Calculated properties

Task: estimate the r2SCAN meta-GGA result for Hf3C2O (space group C2/m).
Answer: perceptual lightness L* 73, a* (CIE 1976 L*a*b*) 13, b* component in CIE L*a*b* color space 25, lowest plasma energy ħω_p over all polarisations 4.85 eV, ratio of the second-largest to the largest principal plasma energy 0.99 and solar-weighted absorptance of a planar surface 40 %